Computed values

Y4CS2 (110) in Cmmm, a half layer of S termination above 2 Y by r²SCAN -> E_surf 1.14 J/m²
tantalum oxytrifluoride in Cmcm by r2SCAN+rVV10 -> exfoliation energy per unit area 28.0 meV/Å^2, E_exfoliation 87 meV/atom, ionization potential (IP) of the isolated layer 10.19 eV, χ (monolayer) 6.29 eV
BeCN2 in I-4m2, O on N's site, in equilibrium with the phases into which the crystal would decompose by r2SCAN with HSE06 band edges -> formation energy at the VBM for charge state +1 1.01 eV, formation energy at the VBM for charge state 0 3.54 eV, formation energy at the VBM for charge state -1 5.44 eV, formation energy at the VBM for charge state -2 9.90 eV, formation energy at the VBM for charge state -3 14.85 eV
double perovskite Mn2CrSbO6 (001), a half layer of Mn2O2 termination above 2 O, from the bulk band edges by r2SCAN+U -> valence band maximum below the vacuum level 5.45 eV
SrTi(PO4)2 in C2/c, (20-1) surface, ending in half a plane of SrO2 over 2 O, from the bulk band edges by r²SCAN -> valence band maximum below the vacuum level 7.99 eV
(V0.875Nb0.125)2O5 in C2/c, randomly mixed alloy by r²SCAN -> formation energy from the elements -2.48 eV per atom
calcium nitride in R-3c, point defect O_N by HSE (remark: further charges may be stable) -> transition level ε(0/+) measured from the VBM 1.70 eV, transition level ε(0/+) measured down from the CBM 0.02 eV
MgSnO3 in R3c by r²SCAN -> formation energy from the elements -2.31 eV per atom